RPBE gives a threefold-coordinated C atom with one dangling bond and three Si neighbours, near the interface between Al2O3 and 4H-SiC(0001) (1.0 Å into the 4H-SiC from interface 2, the C face, (000-1), of 4H-SiC against Al2O3, total charge 0, reaction: among the atoms of C• + H2, a step that breaks C-H and Al-H and forms C-H, Al-H and Al-H) (remark: one path at one site in one model; a more direct path may be much lower; an end point may not be fully relaxed; more than one step, with one saddle converged; the path dips below its start; the same calculation in HSE06 missed its lab check) a forward activation energy of 0.29 eV.
HSE06 on r2SCAN geometries predicts that an O atom (bonded to 4 Zn; 3.39 Å from the defect) at an O vacancy (charge 0; the missing O was bonded to 1 In and 4 Zn; nearest metals Zn at 1.7 Å, Zn at 1.7 Å, In at 2.3 Å, Zn at 2.3 Å and Zn at 2.4 Å) in amorphous In-Zn-O with In:Zn = 1:5 (remark: such values missed their lab check; a learned potential made the glass; it may ionize in a larger cell) has a ¹⁷O QCC (C_Q) of -2.96 MHz.
ωB97M-V//ωB97X-D3(BJ) predicts that the gas-phase dissociation SiPhF3⁻ → SiPhF2 + F⁻ (remark: not checked against measurements; the ion is at best metastable; a dipole-bound anion wouldn't show in this basis) has a reaction energy for dissociation at 0 K of 3.65 eV.
r2SCAN-D4//ωB97X-D3(BJ) predicts that ZrCl2(OH)2(g) dissociating to ZrCl2(OH)(g) and OH(g) (remark: not checked against measurements) has a bond cleavage energy at 0 K of 5.28 eV.